{"formula": "La2IrAg", "sg": "R-3m", "case": "(11-20) surface, 12.6 Å film", "xc": "HSE06 hybrid DFT", "work function [eV]": 3.0}
{"formula": "tetragonal PtRh2Nb", "sg": "P4/mmm", "case": "Nb-site Ta (Ta_{Nb}), 1 in 8", "xc": "r2SCAN meta-GGA", "density of states within about 0.4 eV of the Fermi level [states/eV per atom]": 0.554}
{"formula": "hexagonal NiBa2Si3", "sg": "P-62m", "case": "Si-site Ge (Ge_{Si}) (site 1 of 2), 1 in 18", "xc": "GGA-PBEsol", "density of states within about 0.4 eV of the Fermi level [states/eV per atom]": 0.387}
{"formula": "SnZr4Se10", "case": "two-dimensional crystal", "xc": "HSE06 hybrid DFT", "electron affinity [eV]": 5.3}
{"formula": "monoclinic Pd8VTi2", "sg": "C2/m", "case": "(001) slab, 11.9 Å film", "xc": "r2SCAN meta-GGA", "density of states within about 0.2 eV of the Fermi level [states/eV per atom]": 0.689}
{"formula": "Rh7In3", "sg": "C2/m", "case": "(110) surface, 7.7 Å film", "xc": "r²SCAN+D3(BJ)+SOC", "calculated band gap [eV]": 0.0}
{"formula": "tetragonal Fe3CrTa4", "sg": "P4/mmm", "case": "neutral Fe vacancy defect (Vac_{Fe}) (site 1 of 2), 32-atom cell, from the pure elements", "xc": "r2SCAN meta-GGA", "formation energy [eV]": 2.0}
{"formula": "orthorhombic Cu2MgSiS2Se2", "sg": "Fmm2", "case": "Si-site Sb (Sb_{Si}), 1 in 4", "xc": "GGA-PBEsol", "substitution energy [eV]": 2.1}
{"formula": "monoclinic Y4CNSe2", "sg": "P2/m", "case": "N-site B (B_{N}), 1 in 4", "xc": "HSE06 hybrid DFT", "substitution energy [eV]": 2.7}
{"formula": "monoclinic Bi3Y6TeSe2", "sg": "C2/m", "xc": "HSE06 hybrid DFT", "remark": "doubtful: it includes the strain energy of another functional's geometry", "formation energy [eV/atom]": -1.5}
{"formula": "AgCuIn4", "sg": "Fmmm", "case": "Ni substituting for Cu, 1 in 4", "xc": "GGA-PBEsol", "density of states within about 0.4 eV of the Fermi level [states/eV per atom]": 0.382}
{"formula": "In2Al2AsSb3", "sg": "P3m1", "case": "(11-20) surface, 6.6 Å film", "xc": "EV93", "ionization energy [eV]": 4.8}
{"formula": "monoclinic Co3Lu", "sg": "C2/m", "case": "Co-site Ni (Ni_{Co}) (site 2 of 3), 1 in 27", "xc": "GGA-PBEsol", "substitution energy [eV]": -0.2}
{"formula": "tetragonal Cd2SrGe2", "sg": "I4/mmm", "case": "(100) slab, 6.7 Å film", "xc": "PET-OMAD-S (machine-learned potential)", "surface energy [J/m2]": 0.7}
{"formula": "TiHfSSe3", "case": "neutral Ti vacancy defect (Vac_{Ti}) in a sheet, 36-atom cell, from the pure elements", "xc": "GGA-PBEsol", "formation energy [eV]": 5.8}
{"formula": "orthorhombic SnSc4Se3", "sg": "Cmmm", "xc": "HISS", "calculated band gap [eV]": 0.0}